With HSE06, we obtain for ZnSc2Hf (P4/mmm) (on the lattice of MgSc2Hf) a density of states within about 0.2 eV of the Fermi energy of 0.643 states/eV per atom and a Fermi velocity averaged over the Fermi surface of 3.331 10⁵ m/s.

Calculations on ScSeF (No. 194) with TASK yield a hole effective mass (harmonic mean over directions) of 0.546 m₀.

Calculations on In4Ga3P3As4 (R3m) (+3% uniaxial strain along [0001], other dimensions held) with PET-OMat-S (machine-learned potential) (remark: without LO-TO splitting) yield a highest optical phonon frequency at Γ of 321 cm-1.

Calculations on MoVN (No. 156) (constrained to the TiVN lattice) with WC yield a density of states within about 0.2 eV of the Fermi energy of 0.746 states/eV per atom and a Fermi velocity averaged over the Fermi surface of 4.707 10⁵ m/s.

Calculations on Ti3Co2Ir3 (P-62m) (-3.6% uniaxial strain along [0001]) with CHGNet 0.3.0 (machine-learned potential) (remark: without LO-TO splitting) yield a highest optical phonon frequency at Γ of 254 cm-1.

With PBEsol, we obtain for SnSi2 (No. 119) a θD from elastic constants of 376.0 K.

Calculations on ZnCd2C3N6 (C2/m) (+2% biaxial strain in the (010) plane) with r²SCAN+D3(BJ)-ATM yield a calculated min. direct gap of 2.776 eV.

Calculations on LaPt2Al3 (P6/mmm) with r²SCAN+SOC yield a volume per atom of 18.5 Å³ per atom.